Simulation summary

Calculations on the reaction H2O(g) → O(surface) + H2(g) on H-terminated Ge(111) (one H per top Ge) with 21.7 O per nm² adsorbed (simulation cell with a 1.25 nm² cross-section parallel to the surface) with RPBE//r2SCAN+rVV10 (remark: r2SCAN+rVV10 missed its lab check on metals; a rebuilt layer, which a real surface needn't reach) yield a cumulative average reaction energy up to this coverage, starting from zero of 0.19 eV.